Simulation summary

Compound & Symmetry & Case & Functional & Remark & Defect relaxation volume for q = 0 [Å3] \\
\hline
4H-SiC & P63mc & interstitial Ru, in the lowest form on its migration path & r²SCAN & a rival form or path lies close; not checked against measurements & 19.4 \\